Computed values

[HISS] TiSnS2Se2 (Cm, No. 8): density of states within about 0.4 eV of the Fermi level = 0.031 states/eV per atom